compound  space group  theory  remark  result
SiP₂O₇  No. 176  r²SCAN  -  electron DOS effective mass 0.53 m₀; effective density of states for electrons at T = 300 K 9.7e+18 per cm³; gap to the next-higher conduction band 1.05 eV; hole effective mass mp* 2.8 m₀; hole DOS effective mass 5.3 m₀; NV (300 K) 3.1e+20 per cm³
DySm₂Tl₃S₆  No. 12  r2SCAN+rVV10 shifted to the HSE06 gap  4f levels left out  calculated absorption onset relative to the band gap 0.85 eV; E_onset (direct absorption, α = 10/μm) 3.71 eV; direct absorption coefficient at 589 nm 0.00 per μm; theoretical maximum power conversion efficiency of a 0.5 μm thick solar cell from direct absorption 2.7 %
FeRhIr2  P4/mmm  r²SCAN  -  electric field gradient Vzz at Fe -1.78 ×10²¹ V/m²; electric field gradient asymmetry η at the iron nucleus 0.00; electric field gradient Vzz at Rh -1.28 ×10²¹ V/m²; electric field gradient asymmetry η at the rhodium nucleus 0.00
Ga₂LiKFr₄F₁₂  No. 166  r²SCAN  -  cell volume per atom 18.3 A^3/atom
Fe₂P₃O₁₂  No. 167  r2SCAN+U  -  total magnetic moment per atom 0.76 μB/atom
Bi₂Pd₃Ca  No. 12  r²SCAN  -  Ca-3d N(EF) per eV per Ca atom 0.25; Pd-4d N(EF) per eV per Pd atom 0.26; Bi-6s N(EF) per eV per Bi atom 0.044; Bi-6p N(EF) per eV per Bi atom 0.52
BeSiSb₂  No. 122  HSE  -  calculated Eg 0.92 eV
NbBaF₆  No. 166  r²SCAN  -  Nb–F nearest-neighbor distance 1.98 Å; Ba–F nearest-neighbor distance 2.77 Å